Calculated properties

Calculations on the reaction Si* + 2 GaCl3(g) → [2 Ga in Si's place, with 2 Cl adsorbed]* + SiCl4(g) at a top Si atom (originally bonded to 4 O) on a-SiO2 with 1.4 free OH/nm² (1.45 nm² cell) with ωB97M-V//r2SCAN+rVV10 (remark: not checked against measurements; a state may be metastable; another Si also takes a fifth neighbour, which the equation doesn't show; one patch of a glass that a learned potential made; the site is in a strained three-membered ring; the surface is metastable, as it has a lower form) yield a reaction energy of the conversion of -0.24 eV. Calculations on the reaction Ge* + TiCl4(g) → [1 Ti in Ge's place]* + GeCl4(g) at a top Ge atom (originally bonded to 5 O) on bare rutile-phase GeO2(110) slab (1.43 nm² cell) with ωB97M-V//r2SCAN+rVV10 (remark: not checked against measurements; sensitive to the slab's thickness) yield a reaction energy of the conversion of -0.75 eV. Calculations on the reaction Ti* + 2 GaCl3(g) → [2 Ga in Ti's place, with 2 Cl adsorbed]* + TiCl4(g) at a top Ti atom (originally bonded to 5 O) on bare rutile TiO2(110) (1.15 nm² cell) with ωB97M-V//r2SCAN+rVV10 (remark: not checked against measurements; sensitive to the slab's thickness; the new atom lies far from the old one's site) yield a reaction energy of the conversion of -1.06 eV. With HSE06-D3(BJ)//r2SCAN+rVV10, we obtain for the reaction Co* + SiF4(g) → [1 Si in Co's place, with 2 F adsorbed]* + CoF2(g) at a top Co atom (originally bonded to 5 O) on bare (100) facet of CoO (1.42 nm² cell) (remark: not checked against measurements) a reaction energy of the conversion of 2.48 eV. Calculations on the reaction Ni* + GaCl3(g) → [1 Ga in Ni's place, with 1 Cl adsorbed]* + NiCl2(g) at a top Ni atom (originally bonded to 5 O) on bare NiO(100) (1.38 nm² cell) with RPBE//r2SCAN+rVV10 (remark: not checked against measurements) yield a reaction energy of the conversion of -0.03 eV.